Calculated properties

SrVHO2 (space group P4/mmm) was studied in DFT (r2SCAN), where its atomic volume equals 11 Å³/atom.
CaThV2O8 (space group I-4m2) was studied in DFT (r2SCAN), where its atomic volume equals 14 Å³/atom.
RbAuCl2 (space group I-42m) was studied in r²SCAN+rVV10, where its atomic volume equals 29 Å³/atom.
Within DFT-PBEsol, Nb2CP MAX phase is found to have an ω_ln of 30.8 meV, a London penetration depth λ_L in the clean limit of 45 nm, an intrinsic coherence length ξ_0 of 1260 nm and a λ_ep⟨(ħω)²⟩ of 626 meV².
Within anisotropic Eliashberg theory in PBEsol, Ba2Al2GeSi (space group P-6m2) is found to have a critical temperature within the anisotropic Migdal–Eliashberg formalism of 4.2 K.
Cu3VO4 (space group I-42m) was studied in DFT (r2SCAN), where its magnetic moment per atom equals 0.0 μB/atom.
Within r²SCAN+rVV10, strontium peroxide (space group Immm) is found to have a formation energy of -2.1 eV per atom. Experimentally, SrO2 (tetragonal, I4/mmm) has a formation enthalpy of -637 kJ/mol, or -2.2 eV/atom.
Within r²SCAN+rVV10, KAcSiSe4 (space group P2_1) is found to have a conduction-band effective mass of 0.82 m0.